| crystal | space group | system | theory | remark | result |
|---|---|---|---|---|---|
| rhombohedral Ga₄AlIn₃O₁₂ | R3 | - | MACE-MPA-0 (machine-learned potential) | - | compression modulus 178 GPa |
| monoclinic ordered Pt₃Si₁.₅Ge₀.₅ | C2/m | - | DFT (PBE) | - | electronic density of states near the Fermi level (within about 0.4 eV) 0.362 states/eV per atom; Pt₃Ge₂–Pt₃Si₂ mixing energy (Cmcm endmembers as reference) -4.198 meV atom⁻¹ |
| SnPN3 | Amm2 | - | DFT (PBEsol) | - | mean atomic volume 13.8 Å^3/atom |
| Li3Pb | Fm-3m | In substituting for Pb, 1 in 8 | DFT (PBEsol) | doubtful | substitution energy E_sub 0.29 eV |